DFT results

r2SCAN+rVV10 shifted to the HSE06 gap predicts that CsNa2BSe3 (Pmmn) has a n (E ∥ a, λ = 589 nm) of 2.18, a real part of the refractive index for E ∥ b at 589 nm of 1.90 and a n (E ∥ c, λ = 589 nm) of 2.19.

r2SCAN predicts that Tm₃Ni₆Al₂ (Im3̄m) has a D(EF) of 0.49 per eV per atom.

r2SCAN predicts that Ti₂V₄C₃P₃ (C2/c) has a first-neighbor distance r(V–C) of 2.08 Å, a first-neighbor distance r(Ti–C) of 2.13 Å and a first-neighbor distance r(V–P) of 2.43 Å.

r2SCAN+rVV10 predicts that Rb₄HgAs₂ (R3̄m) has a heat of formation of -0.5 eV/atom.

r2SCAN+rVV10 predicts that Rb2VAs2 (Ibam) has a calculated direct band gap of 0.21 eV.

r2SCAN predicts that Ca₂CuZn₃Ga₄ (P4̄m2) has an unscreened free-carrier plasma energy ħω_p of 6.48 eV, an unscreened plasma energy (minimum over polarisation directions) of 6.08 eV, a ħω of the lowest plasmon of 13.14 eV, a negative of the ratio of the real to the imaginary part of the permittivity at 633 nm of 0.89, a solar absorptance αs (opaque) of 32 % and a VLT (10 nm film) of 34 %.

r2SCAN predicts that SrMnIrSi₂ (I4̄m2) has a slope of ln(magnetic moment) vs. ln(volume) of 1.03 and a bulk modulus under hydrostatic loading of 85.0 GPa.

r2SCAN predicts that Ba₂Ir₂Sn₂N (C2/m) has a heat of formation of -0.6 eV/atom.

HSE06 gives Ba₂LaCu₂CoO₇ (Pmmm) a largest unsigned sphere-projected magnetic moment among cobalt sites of 1.72 μ_B and a largest unsigned sphere-projected magnetic moment among copper sites of 0.68 μ_B.

r2SCAN gives V₃MnRu₄ (Pmmm) a Vzz(Mn) of -1.61 ×10²¹ V/m², a Mn quadrupolar asymmetry parameter ηQ of 0.49, a Mn NQCC (absolute value) of 12.8 MHz and a position of the highest-frequency peak in the manganese NQR spectrum of 3.69 MHz.

r2SCAN gives SrNi3Sn2 (C2/m) an average Bader volume per Sr atom of 20.7 Å^3, an average Bader volume per Ni atom of 15.6 Å^3 and an average Bader volume per Sn atom of 25.8 Å^3.

r2SCAN+rVV10 gives C25H28O4 (P1) an elastic modulus c24 of -1.8 GPa, an elastic modulus c25 of -0.4 GPa, an elastic modulus c26 of 0.4 GPa, an elastic modulus c34 of -3.3 GPa, an elastic modulus c35 of 0.5 GPa and an elastic modulus c36 of -1.8 GPa.

r2SCAN gives Y₄Pd₂In₅ (P2/m) an average Bader volume per Y atom of 16.8 Å^3, an average Bader volume per Pd atom of 24.7 Å^3 and an average Bader volume per In atom of 30.3 Å^3.

r2SCAN gives TaPt₉In₂ (P4/mmm) a (ρλ)_max (worst transport axis) of 26.1 ×10⁻¹⁶ Ω m².

r2SCAN predicts that IrSiTe (P2₁/c) has a me* (DOS) of 1.4 m₀, an electron effective density of states (Nc) at 300 K of 4.3e+19 cm^-3, an energy of the next conduction band above the lowest one of 0.00 eV, a mh of 0.40 m₀, a mh* (DOS) of 0.87 m₀ and an effective density of states in the valence band at 300 K of 2e+19 cm^-3.

r2SCAN gives TiBe₃ (R3̄m) a real permittivity ε′ at 633 nm of 0.30 and an absorptive part ε2 of the complex permittivity for 633 nm light of 20.

r2SCAN predicts that Sc3PdAu2In3 (P-62m) has a CIELAB lightness of 79, a color coordinate a* of 1, a colour coordinate b* of 8 and a chroma C* of 8.

r2SCAN predicts that La₄MgGe₂ (Cc) has an average Bader volume per La atom of 28.2 Å^3, an average Bader volume per Mg atom of 26.7 Å^3 and an average Bader volume per Ge atom of 36.2 Å^3.

r2SCAN predicts that NaZnSiO3(OH) (P212121) has a splitting of the top two valence bands of 0.00 eV.

r2SCAN predicts that TbNiIn (P-62m) has an average Bader volume per Tb atom of 17.6 Å^3, an average Bader volume per Ni atom of 19.4 Å^3 and an average Bader volume per In atom of 23.0 Å^3.

r2SCAN predicts that Rh2Pt2Cu (C2/m) has a D(EF) of 1.22 per eV per atom.

r2SCAN gives Ba₂Sr₂Pd (P4/mmm) an imaginary part of the interband dielectric function at 0.5 eV of 36, an imaginary part of the interband dielectric function at 0.75 eV of 33, an imaginary part of the interband dielectric function at 1 eV of 26, an imaginary part of the interband dielectric function at 1.25 eV of 17, an imaginary part of the interband dielectric function at 1.5 eV of 16 and an imaginary part of the interband dielectric function at 2 eV of 6.1.

r2SCAN+rVV10 predicts that BaGeF₄ (P4/nmm) has a splitting of the top two valence bands of 0.00 eV.

r2SCAN gives SrLaNi2Ge4 (Amm2) a real permittivity ε′ at 633 nm of 1.9 and an absorptive part ε2 of the complex permittivity for 633 nm light of 13.

r2SCAN predicts that Cu₂Ag₂AuZn₂ (C2/m) has an elastic modulus c11 of 149 GPa, an elastic modulus c12 of 116 GPa, an elastic modulus c13 of 91.4 GPa, an elastic modulus c22 of 156 GPa, an elastic modulus c23 of 119 GPa and an elastic modulus c33 of 168 GPa.

r2SCAN predicts that LaMgRu (P6̄2m) has an unscreened free-carrier plasma energy ħω_p of 2.75 eV, an unscreened plasma energy (minimum over polarisation directions) of 2.31 eV, a ħω of the lowest plasmon of 12.10 eV, a negative of the ratio of the real to the imaginary part of the permittivity at 633 nm of 0.24, a solar absorptance αs (opaque) of 37 % and a VLT (10 nm film) of 18 %.

r2SCAN gives Sr₃LaIr₈ (R3m) a calculated density of 14.1 g/cm3.

r2SCAN predicts that NiPdAl (P4/nmm) has a D(EF) of 0.46 per eV per atom.

r2SCAN predicts that La₄Y₅Sc₂ (C2/m) has a (ρλ)_max (worst transport axis) of 37.8 ×10⁻¹⁶ Ω m².

r2SCAN predicts that Hf₄NbAl₃ (P4/mmm) has a cell volume per atom of 19 Å³ per atom.

HSE06 predicts that Tl₂AgMnBr₆ (R3̄) has a calculated energy band gap of 0.0 eV.

r2SCAN shifted to the HSE06 gap gives M-YTaO₄ (C2/c) an index of refraction at 589 nm along a principal axis tilted 54° from a of 2.03, a real part of the refractive index for E ∥ b at 589 nm of 2.04 and a principal refractive index at 589 nm (axis inclined 13° to c) of 2.13.